{"compound": "iridium magnesium cadmium silicide (Ir₄Mg₂CdSi)", "space_group": "Fmm2, orthorhombic", "method": "r2SCAN-L", "remark": "doubtful: it includes the strain energy of another functional's geometry", "mixing energy relative to Ir₄Cd₃Si and Ir₄Mg₃Si in the I4/mmm structure [meV/atom]": -22.54}